Simulation summary

When Cl<sub>C</sub>-Ga<sub>Si</sub> in 4H-carborundum (4H polytype, charge -1, spin 1/2, on the hexagonal site of C and the hexagonal site of Si, about C1 symmetry, nucleus: C with 4 Si at 1.83 to 1.89 Å, 1.83 Å from the atom with the most spin) is calculated with hybrid DFT (HSE06), the ¹³C hyperfine tensor eigenvalue with the smallest absolute value is 19.5 MHz, the principal ¹³C hyperfine coupling constant of intermediate magnitude is 19.7 MHz, the largest-magnitude principal value of the ¹³C hyperfine tensor is 28.2 MHz and the core-polarization contribution to the ¹³C isotropic hyperfine coupling constant is -1.56 MHz.